Calculated properties

| crystal | space group | system | functional | remark | substitution energy [eV] |
|---|---|---|---|---|---|
| A15 Nb$_3$Si | Pm$\bar{3}$n | nickel substitutional on niobium, site fraction 1/24 | PET-OMat-S (machine-learned potential) | - | 0.50 |
| In$_4$Al$_4$As$_5$Sb$_3$ | Cm | sulfur substitutional on arsenic (site 3 of 5), site fraction 1/10 | HSE06 | doubtful: it includes the strain energy of another functional's geometry | 0.31 |
| Mg$_2$PdAu$_4$Zn | P4/mmm | mercury substitutional on gold, site fraction 1/16 | HSE06 | - | 0.43 |
| ZrNbSe$_4$ | - | antimony substitutional on zirconium in a sheet, site fraction 1/6 | MACE-MPA-0 (machine-learned potential) | - | 3.52 |